Computed values

When Ti2S2SeTe [P3m1] is calculated with rVV10 (remark: without LO-TO splitting), the highest zone-center phonon is 342 cm⁻¹.

We ran GGA-PBEsol on InLaSi₂ [P-3m1, trigonal] ((11-20) biaxial strain, ε = -1.5%) and found that its volume is 22 Å³ per atom.

When Rh₂WMg [P4/mmm, tetragonal] is calculated with PET-OMAD-S (machine-learned potential), the shear modulus (Hill average) is 88.94 GPa, the Young's modulus (Hill average) is 227.7 GPa, the elastic constant C11 is 327.9 GPa, the elastic constant C12 is 82.27 GPa, the elastic constant C13 is 135.6 GPa and the elastic constant C33 is 205.9 GPa.

When SrPtO3 [Imma] (+1% biaxial strain in the (100) plane) is calculated with r²SCAN, the volume is 13 Å³ per atom.

When IrPt2Al2 [P-3m1] is calculated with WC, the density of states within about 0.2 eV of the Fermi level is 0.243 states/eV per atom.

We ran HSE12s on SrAuH3 [R3m] and found that its electron effective mass is 0.34 electron masses.

We ran HSE on V₅Si [Cmmm, orthorhombic] and found that its calculated band gap is 0.0 eV.

We ran r²SCAN+rVV10 on Co₂FeVTa₂ [C2/m, monoclinic] and found that its formation energy is -0.1 eV per atom.

When scheelite lutetium niobate is calculated with r²SCAN+rVV10 (remark: doubtful), the electron effective mass is 2.31 electron masses.

We ran PET-OMAD-S (machine-learned potential) on CsN3 [R-3m] and found that its elastic constant C44 is 0.57 GPa, its Poisson's ratio (Hill average) is 0.410, its longitudinal speed of sound in a polycrystal is 2.596 km/s, its transverse speed of sound in a polycrystal is 1.014 km/s and its elastic Debye temperature is 114.1 K.

We ran BEEF-vdW on TiZrHfTeS₅ [P1, triclinic] and found that its calculated band gap is 0.4 eV.

When Sn3Si5 [R3m] is calculated with HSE, the calculated band gap is 0.6 eV.